KIrIn in F-43m / PW91 (remark: doubtful: it includes the strain energy of another functional's geometry) / formation energy from the elements 0.56 eV per atom
spinel MgIn2O4 in Fd-3m / HSEsol / calculated electronic band gap 3.44 eV
Ti4MoN5 in R-3m, uniaxial strain ∥ [0001]: +3% / GGA-PBEsol / average volume per atom 9.5 Å³/atom
AlCd2 in I4/mmm / AM05 / wavenumber of the lowest-lying optical phonon at the Brillouin zone centre (negative if imaginary) 102.9 cm^-1